Calculated properties

[HSE06 ΔSCF on r2SCAN+rVV10 geometries] amorphous SiO2 with 4.1 OH per nm², C atom (in a molecule with no bond to the surface; bonded to 2 O and C) of intact adsorbed EtCOOH, coverage 0.69 per nm² (remark: its lab check passed, but had no case like this; one small patch, and a learned potential made the glass; the surface is metastable, as it has a lower form): C 1s core ionization energy (relative to the vacuum level of the surface with no adsorbate, calibrated using one experimental peak) = 294.81 eV
[PBEsol ΔSCF on r2SCAN+rVV10 geometries] clean (110) surface of molybdenum, C atom (bonded to O and Mo, and to 3 Mo of the surface; C-O 1.36 Å, C-Mo 2.51 Å, C-surface Mo 2.02 to 2.28 Å; one of 2 alike) of intact adsorbed Mo(CO)6, 0.89 nm⁻² coverage (remark: its lab check passed, but had no case like this; partly dissociated, with a bond stretched by over 18%): binding energy E_b of the carbon 1s level with respect to the Fermi energy after calibration to one experimental line = 284.54 eV
[r2SCAN ΔSCF on r2SCAN+rVV10 geometries] clean (0001) surface of ruthenium, C atom (bonded to H, 2 C and Co; one of 5 alike) of intact adsorbed CoCp(CO)2, 0.99 nm⁻² coverage (remark: its lab check passed, but had no case like this; at best metastable, as a reacted form is lower): binding energy E_b of the carbon 1s level with respect to the Fermi energy after calibration to one experimental line = 284.44 eV
[r2SCAN ΔSCF on r2SCAN+rVV10 geometries] amorphous Al2O3 with 7.2 OH per nm², C atom (bonded to H, C and N; 2.2 Å above the adsorbate-free surface's top heavy atom) of intact adsorbed imidazole, coverage 0.90 per nm² (remark: one small patch, and a learned potential made the glass; the surface is metastable, as it has a lower form): C 1s core ionization energy (relative to the vacuum level of the surface with no adsorbate, calibrated using one experimental peak) = 291.90 eV
[r2SCAN ΔSCF on r2SCAN+rVV10 geometries] Si(100)-(2×1), with one OH and one H on each dimer, and every OH on the same side of the row, C atom (in a molecule with no bond to the surface; bonded to 2 O and C) of intact adsorbed acetic acid, coverage 0.85 per nm² (remark: at best metastable, as a reacted form is lower; less sure, as electrons probably drifted into a level that the hole pulls down; a charge-transfer final state, so the main line may lie higher): C 1s core ionization energy (relative to the vacuum level of the surface with no adsorbate, calibrated using one experimental peak) = 292.92 eV
[PBEsol ΔSCF on r2SCAN+rVV10 geometries] monoclinic HfO2(-111) hydroxylated to 2.3 bridged and 2.3 terminal OH groups/nm², C atom (bonded to H and 2 C; one of 2 alike) of intact adsorbed pyrrole, 0.76 nm⁻² coverage (remark: its lab check passed, but had no case like this): C 1s core ionization energy (relative to the vacuum level of the surface with no adsorbate, calibrated using one experimental peak) = 289.40 eV
[r2SCAN ΔSCF on r2SCAN+rVV10 geometries] clean (111) surface of iridium, C atom (in C9H15Pt; bonded to H, 2 C and Pt; one of 2 alike) of the adsorbed product of the step Pt(MeCp)Me3 → C9H15Pt* + H* (Pt(MeCp)Me3 dissociates at a C-H bond of the ring's methyl), 0.98 nm⁻² coverage (remark: its lab check passed, but had no case like this; the product may have lower forms): binding energy E_b of the carbon 1s level with respect to the Fermi energy after calibration to one experimental line = 284.71 eV
[RPBE ΔSCF on r2SCAN+rVV10 geometries] clean TiN(100) surface, C atom (in C2F3O2; bonded to 2 O and C) of reacted CF3COOH (split into C2F3O2 (on Ti) and H (on N)), 0.86 nm⁻² coverage (remark: its lab check passed, but had no case like this; other products may be lower): binding energy E_b of the carbon 1s level with respect to the Fermi energy after calibration to one experimental line = 287.45 eV